Calculated properties

crystal, case, functional, remark, result
"dried a-SiO2 with strained, exposed Si sites and 1.4 free OH/nm²", "reaction SiHCl3 → SiCl3* + H*, 1.45 nm² cell, gas at 10 Pa", transition-state theory on HSE06-D3(BJ)//r²SCAN+rVV10, r2SCAN+rVV10 missed its lab check on sticking probabilities; one patch of a glass that a learned potential made; the slab has a lower form, "Ea(from adsorbed state, 250 °C) in the Arrhenius rate law 0.74 eV; common logarithm of the forward reaction rate coefficient (per second, from the adsorbed state) at 250 °C 4.6; log10 of the rate constant of the reverse reaction in s⁻¹ at 250 °C -3.6; base-10 logarithm of the per-site forward rate in s⁻¹ at 250 °C, assuming no reverse reaction -1.3"
amorphous Al2O3 film surface with an areal OH density of 7.2/nm², "reaction MoCl5 → MoCl4* + Cl* at a full inhibitor layer of benzotriazole (bound by benzotriazole + OH* → C6H4N3* + H2O; 3.6 per nm²), less one molecule per cell,, 1.11 nm² cell, gas at 10 Pa", transition-state theory on rev-vdW-DF2//r²SCAN+rVV10, not checked against measurements; an unconfirmed saddle; one patch of a glass that a learned potential made; the slab has a lower form; with estimated vibrations, "Ea(from adsorbed state, 400 °C) in the Arrhenius rate law 1.08 eV; common logarithm of the forward reaction rate coefficient (per second, from the adsorbed state) at 400 °C 5.1; base-10 logarithm of the per-site forward rate in s⁻¹ at 400 °C, assuming no reverse reaction 0.1"
bare Ru(0001) surface, "reaction BuCCH → C6H9* + H* (by C-H scission; BuCCH = 1-hexyne), 1.01 nm² cell, gas at 10 Pa", transition-state theory on optB88-vdW//r²SCAN+rVV10, r2SCAN+rVV10 missed its lab check on sticking probabilities, "Ea(from adsorbed state, 250 °C) in the Arrhenius rate law 0.59 eV; common logarithm of the forward reaction rate coefficient (per second, from the adsorbed state) at 250 °C 7.6; log10 of the rate constant of the reverse reaction in s⁻¹ at 250 °C 6.5; log10 of the reactive sticking probability at 250 °C 0.0"
a-Si3N4 with 4.3 NH2/nm² and 4.3 NH/nm², "reaction NH2* + pyrrole → NC4H4* + NH3, 1.16 nm² cell, gas at 10 Pa", transition-state theory on optB88-vdW//r²SCAN+rVV10, r2SCAN+rVV10 missed its lab check on sticking probabilities; its edge-sharing tetrahedra may be unusually reactive; one patch of a glass that a learned potential made; the slab has a lower form; with estimated vibrations, "Ea(from adsorbed state, 250 °C) in the Arrhenius rate law 1.58 eV; common logarithm of the forward reaction rate coefficient (per second, from the adsorbed state) at 250 °C -3.7; log10 of the rate constant of the reverse reaction in s⁻¹ at 250 °C -0.5; log10 of the reactive sticking probability at 250 °C -13.0"